Simulation summary

Task: estimate the LDA result for a neutral fluorine vacancy defect in hieratite (K₂SiF₆) (36-atom host supercell).
Answer: net spin magnetic moment per cell 1 μ_B and max. atomic spin moment m_s 0.718 μ_B

Q: What does LDA give for neutral fluorine at an interstitial site in rutile GeO₂ (24-atom host supercell)?
A: The net spin magnetic moment per cell is 1 μ_B and the max. atomic spin moment m_s is 0.664 μ_B.

Q: What does PBE+D3(BJ) give for Sn substituting for Bi in BiAl3O6 (space group R3) (1 in 4)?
A: The net spin magnetic moment per cell is 1 μ_B and the max. atomic spin moment m_s is 0.340 μ_B.

Task: estimate the revPBE+D3(BJ) result for Hg substituting for Al (site 3 of 3) in GaAl3O6 (space group R3) (1 in 12).
Answer: net spin magnetic moment per cell 1 μ_B and max. atomic spin moment m_s 0.176 μ_B

Q: What does PBEsol give for a neutral nitrogen vacancy defect (site 3 of 8) in SiGe₅N₈ (space group Pm) (28-atom host supercell) (remark: doubtful)?
A: The net spin magnetic moment per cell is 0.165 μ_B and the max. atomic spin moment m_s is 0.028 μ_B.

Q: What does PW91 give for bismuth replacing tellurium (site 1 of 3) in Mo₂SeTe₃ (space group P3̄m1) (dopant: Bi, 5.56%) (remark: doubtful)?
A: The net spin magnetic moment per cell is 0.082 μ_B and the max. atomic spin moment m_s is 0.013 μ_B.

Task: estimate the PBEsol result for O substituting for As in wurtzite AlAs (space group P63mc) (1 in 24) (remark: doubtful).
Answer: net spin magnetic moment per cell 0.498 μ_B and max. atomic spin moment m_s 0.015 μ_B

Task: estimate the r2SCAN result for a neutral Mn vacancy in MnO (space group R-3m) (28-atom cell).
Answer: net spin magnetic moment per cell 3 μ_B and max. atomic spin moment m_s 4.452 μ_B

Task: estimate the optB88-vdW result for a neutral silicon vacancy defect in beta-Si₃N₄ (space group P6₃/m) (42-atom host supercell) (remark: doubtful: the moment doesn't fit the electron count, so bands are partly filled on this k-mesh).
Answer: net spin magnetic moment per cell 3.758 μ_B and max. atomic spin moment m_s 0.853 μ_B

Task: estimate the r2SCAN result for mercury replacing indium (site 1 of 7) in In₇As₆Sb (space group R3m) (dopant: Hg, 14.3%) (remark: doubtful).
Answer: net spin magnetic moment per cell 0.228 μ_B and max. atomic spin moment m_s 0.106 μ_B

Task: estimate the PBEsol result for tin replacing antimony in hexagonal Na₃Sb (space group P6₃/mmc) (1 of 6 replaced).
Answer: net spin magnetic moment per cell 0.998 μ_B and max. atomic spin moment m_s 0.209 μ_B

Task: estimate the PBE result for molybdenum replacing tantalum in Ta₂O₅ (space group Pbam) (1 of 8 replaced).
Answer: net spin magnetic moment per cell 1 μ_B and max. atomic spin moment m_s 0.758 μ_B

Task: estimate the WC result for fluorine replacing oxygen in a sheet of CaH₂O₂ (dopant: F, 12.5%).
Answer: net spin magnetic moment per cell 1 μ_B and max. atomic spin moment m_s 0.850 μ_B

Q: What does r2SCAN give for a neutral magnesium antisite on the gallium site in GaScMgO₄ (space group R3m) (28-atom host supercell)?
A: The net spin magnetic moment per cell is 1 μ_B and the max. atomic spin moment m_s is 0.282 μ_B.

Task: estimate the r2SCAN result for the neutral boron self-interstitial in zinc-blende BP (space group F4̄3m) (54-atom host supercell) (remark: doubtful).
Answer: net spin magnetic moment per cell 0.259 μ_B and max. atomic spin moment m_s 0.029 μ_B

Task: estimate the PBEsol result for manganese replacing cobalt in NiCo₂Si₆ (space group P3̄m1) (dopant: Mn, 25%) (remark: doubtful).
Answer: net spin magnetic moment per cell 1.317 μ_B

Task: estimate the HSE06@PBE result for a neutral silver vacancy defect in AgLaF₄ (space group R3̄m) (24-atom host supercell) (remark: doubtful).
Answer: net spin magnetic moment per cell 1 μ_B and max. atomic spin moment m_s 0.227 μ_B

Task: estimate the PBE result for bismuth replacing silicon in MnSiN₂ (space group Pna2₁) (1 of 8 replaced).
Answer: net spin magnetic moment per cell 1 μ_B and max. atomic spin moment m_s 4.038 μ_B

Task: estimate the RPBE result for gold replacing cadmium in HgCdSTe (space group Pmm2) (12.5% Au doping, +2% biaxial strain in the (001) plane ({001} in the parent tetragonal cell)) (remark: doubtful).
Answer: net spin magnetic moment per cell 0.499 μ_B and max. atomic spin moment m_s 0.080 μ_B

Q: What does HSE03 give for P substituting for Te (site 4 of 5) in Pb4Zn2SeTe5 (space group Pm) (20% P) (remark: doubtful)?
A: The net spin magnetic moment per cell is 0.333 μ_B and the max. atomic spin moment m_s is 0.074 μ_B.

Q: What does TPSS give for Mn substituting for Al (site 2 of 2) in BiRuAl2O6 (space group R3) (12.5% Mn)?
A: The net spin magnetic moment per cell is 6.017 μ_B and the max. atomic spin moment m_s is 2.618 μ_B.

Q: What does r2SCAN give for bismuth replacing sulfur (next to 1 Cd and 3 Zn) in Zn₂Cd₃S₃Se₂ (space group Cm) (1 of 9 replaced)?
A: The net spin magnetic moment per cell is 1 μ_B and the max. atomic spin moment m_s is 0.413 μ_B.

Q: What does HSE06 give for indium replacing silicon in SiC (space group I4̄m2) (-1.2% (001) epitaxial strain, dopant fraction 1/16) (remark: doubtful)?
A: The net spin magnetic moment per cell is 0.000 μ_B and the max. atomic spin moment m_s is 0.000 μ_B.

Task: estimate the WC result for calcium replacing yttrium in a sheet of InYSSe₂ (dopant: Ca, 25%) (remark: doubtful: the moment doesn't fit the electron count, so bands are partly filled on this k-mesh).
Answer: net spin magnetic moment per cell 0.570 μ_B and max. atomic spin moment m_s 0.058 μ_B